{"formula": "α-cristobalite SiO2(101) with 4.9 single silanols per nm²", "case": "band of the C-H stretch of CH bonded to two C and Hf (10 modes per cell) at the reacting site after the step O-H* + HfCp2Me2 → O-Hf(C5H5)2Me* + CH4, 1.6 nm² cell", "xc": "r2SCAN+rVV10", "remark": "the product may have lower forms", "average length of the stretching bonds [Å]": 1.081, "Cartesian harmonic force constant k coupling the two atoms along their bond [eV/Å²]": 33.7}